With rev-vdW-DF2, we obtain for the cyclic adsorbate cyclo[C(CH2CH3)CH2CH2CH2CHCH] on a Ru(10-11) slab an adsorbate net charge from Bader charge analysis of -0.38 e, a work function change upon adsorption at one adsorbate per 0.93 nm² of -1.28 eV and a highest unscaled harmonic adsorbate frequency ω_max of 3007 cm-1.
Calculations on HI on hydroxylated monoclinic HfO2(-111) with 2.3 terminal and 2.3 bridging OH per nm² (0.76 intact molecules per nm²) with r2SCAN+rVV10 (remark: at best metastable, as a reacted form is lower in r2SCAN+rVV10) yield a Q_Bader(adsorbate), net of 0.03 e and a vacuum energy level shift on adsorption of -0.12 eV.
With rev-vdW-DF2, we obtain for CH3 on Ir(111) in the presence of 7.8 nm⁻² of preadsorbed CH3 (simulation cell of 1.03 nm² in the surface plane) an adsorbate net charge from Bader charge analysis of -0.14 e, an adsorption-induced work function change of -0.11 eV and a highest unscaled harmonic adsorbate frequency ω_max of 3088 cm-1.
Calculations on AlMe2Cl adsorbed on a free monolayer of MoSe2 (coverage 0.66 per nm², intact) with r2SCAN+rVV10 yield a Q_Bader(adsorbate), net of -0.01 e and a vacuum energy level shift on adsorption of 0.32 eV.
With r2SCAN+rVV10, we obtain for adsorbed NF3 on an unsupported MoS2 monolayer (0.72 intact molecules per nm²) a Q_Bader(adsorbate), net of -0.02 e and a vacuum energy level shift on adsorption of 0.04 eV.
Calculations on H adatom on clean Al(111) (coverage of 0.91 × 10¹⁴ cm⁻²) with r2SCAN+rVV10 (remark: some Bader basins are ill defined) yield a Q_Bader(adsorbate), net of -0.99 e.
Calculations on SiH3* on Br-precovered Mo(110), 3.6 Br nm⁻² (simulation cell of 1.12 nm² in the surface plane) with rev-vdW-DF2 (remark: an adsorbed state may be short-lived) yield an adsorbate net charge from Bader charge analysis of -0.57 e, an adsorption-induced work function change of 0.02 eV and a highest unscaled harmonic adsorbate frequency ω_max of 2149 cm-1.
With rev-vdW-DF2, we obtain for CCOH/Rh(211) an adsorbate net charge from Bader charge analysis of -0.45 e, a work function change upon adsorption at one adsorbate per 1.07 nm² of -0.12 eV and a highest unscaled harmonic adsorbate frequency ω_max of 3529 cm-1.
Calculations on Al(C2H5)3 adsorbed on Al-terminated θ-CuAl2(001) precovered with 15.7 Al per nm² (simulation cell of 1.46 nm² in the surface plane) with rev-vdW-DF2 yield an adsorbate net charge from Bader charge analysis of -0.29 e, an adsorption-induced work function change of -0.26 eV and a highest unscaled harmonic adsorbate frequency ω_max of 3010 cm-1.
With rev-vdW-DF2, we obtain for Co(NO) adsorbed on Co/Si-terminated CoSi(100) precovered with 15.4 Si per nm² (1.17 nm² cell) (remark: the surface itself rearranges) an adsorbate net charge from Bader charge analysis of -2.16 e, an adsorption-induced work function change of 0.21 eV and a highest unscaled harmonic adsorbate frequency ω_max of 760 cm-1.
Calculations on SF6/GaN(10-10), clean surface (1.01 intact molecules per nm²) with r2SCAN+rVV10 (remark: at best metastable, as a reacted form is lower in r2SCAN+rVV10) yield a Q_Bader(adsorbate), net of -0.04 e and a vacuum energy level shift on adsorption of -0.34 eV.
Calculations on cyclo[CH2CH2CHCHCH]* on N/Ti-terminated TiN(100) with rev-vdW-DF2 yield an adsorbate net charge from Bader charge analysis of -0.56 e, a work function change upon adsorption at one adsorbate per 1.07 nm² of 0.12 eV and a highest unscaled harmonic adsorbate frequency ω_max of 3094 cm-1.
With r2SCAN+rVV10, we obtain for SiHCl3 on the clean Ta-terminated (0001) surface of θ-TaN (1.12 intact molecules per nm²) (remark: the surface is metastable, as it has a lower form; at best metastable, as a reacted form is lower in r2SCAN+rVV10) a Q_Bader(adsorbate), net of -0.20 e and a work function change upon adsorption of -1.49 eV.
With r2SCAN+rVV10, we obtain for C2H4 adsorbed on the clean Ta(110) surface (0.81 intact molecules per nm²) (remark: at best metastable, as a reacted form is lower in r2SCAN+rVV10) a Q_Bader(adsorbate), net of -1.13 e and a work function change upon adsorption of -0.43 eV.
Calculations on SiH4 adsorbed on a free monolayer of WS2 (coverage 0.72 per nm², intact) with r2SCAN+rVV10 yield a Q_Bader(adsorbate), net of 0.00 e and a vacuum energy level shift on adsorption of 0.00 eV.
With rev-vdW-DF2, we obtain for Al(Me-amd)I adsorbed on Al/Rh-terminated RhAl(110) (Me-amd: N,N'-dimethylacetamidinate) (remark: a pose with a barely broken bond is lower; some starts fell apart, so it may be short-lived) an adsorbate net charge from Bader charge analysis of 0.70 e, a work function change upon adsorption at one adsorbate per 1.01 nm² of -1.43 eV and a highest unscaled harmonic adsorbate frequency ω_max of 3053 cm-1.
With rev-vdW-DF2, we obtain for AlHBr adsorbed on an aluminum-terminated γ-TiAl(110) slab (remark: some starts fell apart, so it may be short-lived) an adsorbate net charge from Bader charge analysis of -0.80 e, a work function change upon adsorption at one adsorbate per 1.37 nm² of 0.38 eV and a highest unscaled harmonic adsorbate frequency ω_max of 1298 cm-1.
Calculations on Mo(NtBu)2(NMe2)2 adsorbed on hydroxylated anatase TiO2(001), with 4.7 terminal OH per nm² (0.39 intact molecules per nm²) with r2SCAN+rVV10 (remark: the real surface's reconstruction is left out) yield a Q_Bader(adsorbate), net of 0.30 e and a vacuum energy level shift on adsorption of -0.79 eV.
Calculations on SiMe2(NMe2)2 adsorbed on fluorinated wurtzite ZnO(10-10), with 11.9 F per nm² (0.75 intact molecules per nm²) with r2SCAN+rVV10 (remark: the surface is metastable, as it has a lower form; a bond of the surface opens) yield a Q_Bader(adsorbate), net of 0.24 e and a vacuum energy level shift on adsorption of -1.72 eV.
With rev-vdW-DF2, we obtain for Mo/N-terminated β-Mo2N(001) with adsorbed CH3C(CH2)(CH3)N an adsorbate net charge from Bader charge analysis of -1.22 e, a work function change upon adsorption at one adsorbate per 1.08 nm² of -0.30 eV and a highest unscaled harmonic adsorbate frequency ω_max of 3014 cm-1.
Calculations on CH2NHCHC/Ni(111) with rev-vdW-DF2 yield an adsorbate net charge from Bader charge analysis of -0.38 e, a work function change upon adsorption at one adsorbate per 0.85 nm² of -1.15 eV and a highest unscaled harmonic adsorbate frequency ω_max of 3463 cm-1.
With rev-vdW-DF2, we obtain for Ti(CH3)Cp adsorbed on Si-terminated C54-TiSi2(111) an adsorbate net charge from Bader charge analysis of 0.41 e, a work function change upon adsorption at one adsorbate per 1.36 nm² of -0.50 eV and a highest unscaled harmonic adsorbate frequency ω_max of 3164 cm-1.
With rev-vdW-DF2, we obtain for CH3CH2CHC adsorbed on Si-terminated ZrSi2(021) (axes c < a < b) an adsorbate net charge from Bader charge analysis of -1.28 e, a work function change upon adsorption at one adsorbate per 0.92 nm² of -0.52 eV and a highest unscaled harmonic adsorbate frequency ω_max of 3011 cm-1.
Calculations on CNH adsorbed on Si-terminated TiSi(210) (axes b < c < a) with rev-vdW-DF2 yield an adsorbate net charge from Bader charge analysis of -1.39 e, a work function change upon adsorption at one adsorbate per 0.97 nm² of -0.23 eV and a highest unscaled harmonic adsorbate frequency ω_max of 3306 cm-1.
Calculations on SiH3SiH2 adsorbed on the Ni/Si-terminated NiSi(111) surface with rev-vdW-DF2 yield an adsorbate net charge from Bader charge analysis of 0.05 e, a work function change upon adsorption at one adsorbate per 1.16 nm² of -0.09 eV and a highest unscaled harmonic adsorbate frequency ω_max of 2150 cm-1.
Calculations on adsorbed Al(CH3CH(CH2)CH3) fragment on the mixed Al–Ir-terminated (110) facet of IrAl with rev-vdW-DF2 yield an adsorbate net charge from Bader charge analysis of 1.22 e, a work function change upon adsorption at one adsorbate per 1.02 nm² of -0.50 eV and a highest unscaled harmonic adsorbate frequency ω_max of 3001 cm-1.
Calculations on CF3COOH adsorbed on dehydrated a-SiO2 with strained, exposed Si sites and a free OH density of 1.4 nm⁻² (0.69 intact molecules per nm²) with r2SCAN+rVV10 (remark: one small patch, and a learned potential made the glass; the surface is metastable, as it has a lower form; at best metastable, as a reacted form is lower in r2SCAN+rVV10) yield a Q_Bader(adsorbate), net of -0.03 e and a vacuum energy level shift on adsorption of -0.71 eV.
Calculations on EtCOOH adsorbed on bare Co(0001) (1.19 intact molecules per nm²) with r2SCAN+rVV10 yield a Q_Bader(adsorbate), net of -0.08 e, a work function change upon adsorption of -1.36 eV and an absolute net spin population of the adsorbate from Hirshfeld analysis of 0.04 Bohr magnetons.
With r2SCAN+rVV10, we obtain for acetylacetone (enol) adsorbed on fluorinated monoclinic ZrO2(-111), with 18.0 F per nm² (0.75 intact molecules per nm²) (remark: the surface is metastable, as it has a lower form; a bond of the surface opens) a Q_Bader(adsorbate), net of 0.17 e and a vacuum energy level shift on adsorption of -1.31 eV.
With rev-vdW-DF2, we obtain for SiH2Br adsorbed on Sc/Si-terminated ScSi(010) (axes c < a < b) (remark: a bond is so stretched that an adsorbate may be little more than its pieces; some starts fell apart, so it may be short-lived) an adsorbate net charge from Bader charge analysis of -1.26 e, a work function change upon adsorption at one adsorbate per 1.16 nm² of 0.74 eV and a highest unscaled harmonic adsorbate frequency ω_max of 1792 cm-1.
Calculations on 2,2,6,6-tetramethyl-3,5-heptanedione (enol) adsorbed on bare Cu(111) (0.67 intact molecules per nm²) with r2SCAN+rVV10 yield a Q_Bader(adsorbate), net of -0.08 e and a work function change upon adsorption of -1.08 eV.
Calculations on Mo(CH3C(CH2)(CH3)N) adsorbed on Si-terminated hexagonal MoSi2(10-11) with rev-vdW-DF2 yield an adsorbate net charge from Bader charge analysis of -1.14 e, a work function change upon adsorption at one adsorbate per 1.07 nm² of -0.70 eV and a highest unscaled harmonic adsorbate frequency ω_max of 3013 cm-1.